DFT results

Calculations on an O atom (bonded to C, and to 2 Hf of the surface) of intact adsorbed Mo(CO)6 on bare monoclinic HfO2(001) (coverage 0.95 per nm²) with r²SCAN on r²SCAN+rVV10 geometries (remark: the surface is metastable, as it has a lower form; a bond of the surface opens) yield a Bader charge of O (ground state) of -1.31 e, a Bader charge of O (with the core hole, counting its charge) of -0.79 e and an adsorbate's gain of Bader electrons with the core hole (which overstates the charge transfer) of 0.26. Calculations on the reaction Sc(NMe2)* + 2 F* → Sc vacancy + ScF2(NMe2)(g) at a top Sc atom (originally bonded to 6 F) on hexacoordinate site on the (100) face of ScF3 (surface unit cell of 1.62 nm²) with HSE06-D3(BJ)//r²SCAN+rVV10 (remark: not checked against measurements; includes a rearrangement of the surface; the vacancy's form may be peculiar to r2SCAN+rVV10) yield a desorption energy of the etch product of 5.08 eV. With DFT (r2SCAN), we obtain for an ordered alloy with aluminum at a site fraction x = 1/16 on the ruthenium sublattice of Ru [P6_3/mmc, #194] (neutral Ru15Al supercell, space group P-6m2, uniaxial tension along [0001], all other stress components relaxed) (remark: run without spin, though a magnetic state lies lower at the highest stress) a transverse strain (perpendicular to the load and to [2-1-10], at 15% tensile strain) of -2.9 % and a transverse strain (perpendicular to the load and to [2-1-10], at 17.5% tensile strain) of -3.3 %. Calculations on Co(CO)3(NO)* → Co(CO)2(NO)* + CO* on the (100) face of CoSi, Co/Si-terminated, with 3.4 CO nm⁻² preadsorbed (1.17 nm² surface supercell) with harmonic transition-state theory on rev-vdW-DF2 (remark: this method missed its lab check on clean surfaces' barriers; an adsorbed state may be short-lived; it may split as it lands; no saddle, as the path falls straight to the products; may be too fast, as any rise to the separated fragments isn't counted; further bonds break past the saddle) yield a log10 of the forward rate constant in s⁻¹ (200 °C) of 11.9, a log10 of the forward rate constant in s⁻¹ (300 °C) of 12.0 and a log10 of the forward rate constant in s⁻¹ (400 °C) of 12.1. With hybrid DFT (HSE06), we obtain for defect complex of an oxygen vacancy and an added fluorine atom near the a-Al2O3/a-SiO2 heterointerface (in the amorphous Al2O3, 0.5 Å away from interface 2) (remark: one site in one model; includes a wider rearrangement of the stack; a lower structure may be missing; not checked against measurements) a binding energy (positive if bound) relative to a free F atom (Fermi level at the VBM of amorphous Al2O3) of 3.33 eV and a binding energy (positive if bound) relative to a free F atom (Fermi level at mid-gap of amorphous Al2O3) of 6.05 eV. Calculations on the recoil ejection of ZrF from the surface of initially bare monoclinic ZrO2(-111), then modified (O replaced by 2 F: 10.5 per nm²) (kick along the outward normal to the group ZrF as a whole with ligands that it shared with its neighbours, which has 3 Zr-O, 4 Zr-F and 1 F-Zr bonds to the surface and whose Zr lies 4.33 Å below the highest atom, 1.33 nm² cell at 0 K, one trajectory after a recoil of 19.78 eV, the departing fragment being the kicked atoms with any ligands that hung on them, less any that have broken away) with r²SCAN molecular dynamics (remark: may be off, as the trajectory didn't conserve energy well) yield a kinetic energy of the departing fragment along the normal (at 9.06 fs) of 17.42 eV, a kinetic energy of the departing fragment along the normal (at 19.05 fs) of 13.51 eV, a kinetic energy of the departing fragment along the normal (at 30.03 fs) of 10.58 eV, a kinetic energy of the departing fragment along the normal (at 41.61 fs) of 8.69 eV, a kinetic energy of the departing fragment along the normal (at 54.76 fs) of 7.65 eV and a kinetic energy of the departing fragment along the normal (at 68.85 fs) of 6.89 eV. Calculations on interstitial Ag in γ-InSe [R3m] with DD-RSH-CAM + a hydrogenic model with r²SCAN's band mass (remark: a lower state may be missing; less sure for a partly filled d or f shell; this method missed its lab check) yield a transition level above valence band (+1/0) of 1.43 eV and a transition level below conduction band (+1/0) of 0.02 eV. With r²SCAN on HSE06 geometries, we obtain for Al on Si's site next to Sn on Si's site in alpha-quartz SiO2 [P3221] (charge +1, spin 1, about C1 symmetry, nucleus: O with 1 Si at 1.68 Å and 1 Al at 1.79 Å, 2.76 Å from the atom with the most spin) (remark: HSE06, which gave the structure, may spread the hole too far; in a test radical the isotropic part was over 25% off the all-electron value) an isotropic ¹⁷O hyperfine coupling a of -31.7 MHz and an axial ¹⁷O hyperfine coupling b (A∥ = a + 2b) of -42.6 MHz. Calculations on the reaction in which peracetic acid oxidizes the Si–Ge bond of the SiGe model cluster Si(OH)3–Ge(SiH3)3 in water (explicit solvation by 3 extra waters, 1 molar etchant, oxidation in more than one elementary step) with PBE0-D3(BJ)/SMD//B3LYP-D4 (remark: this method missed its lab check; the change with temperature is unreliable; ωB97M-V's barriers for Ge and SiGe are far above those from measured etch rates) yield a log10 of the Eyring rate per bond in s⁻¹ (80 °C, 1 mol/L of etchant) of 0.7. With DFT (r2SCAN), we obtain for an In atom (bonded to 5 O; 3.78 Å from the defect) at an O vacancy with one H 3.7 Å away (charge +1; as H on metal; the missing O was bonded to 3 In and 1 Zn; the metals nearest to the vacant site are Zn at 1.6 Å, In at 2.1 Å, In at 2.6 Å, Zn at 3.0 Å and In at 3.0 Å) in non-crystalline In–Ga–Zn oxide with [In]:[Ga]:[Zn] = 5:1:3 (remark: such values missed their lab check, which had only other elements; a learned potential made the glass) a quadrupole coupling C_Q of ¹¹⁵In of -219 MHz and a field-gradient asymmetry η of 0.36. Calculations on H in an interstitial position in cubic BAs (μ_tot(q = 0) = 1 μB, μ_tot(q = -1) = 0 μB, q = -1 in a metastable atomic configuration) with hybrid DFT (HSE06) (remark: such energies were too low in their lab check) yield a vertical emission energy if radiative (electron capture at charge 0) of 0.17 eV, a vertical photoionization energy (electron release from charge -1) of 0.51 eV, a vertical emission energy if radiative (hole capture at charge -1) of 1.32 eV and a vertical photoionization energy (hole release from charge 0) of 1.66 eV. Calculations on Ni substituting for Ga at the As core of a 30° Shockley partial in GaAs [F-43m, #216] (Burgers vector 1/6⟨112⟩, line along ⟨110⟩, glide plane (111), core structure: glide set, with its core atoms paired along the line, one defect per 16.0 Å of line) with dielectric-dependent r²SCAN hybrid on r²SCAN geometries (remark: the same calculation in r2SCAN missed its lab check in Si; includes the potential of a charged line, which depends on the cell) yield a binding energy to the dislocation (positive if they attract, charge -1) of 0.61 eV.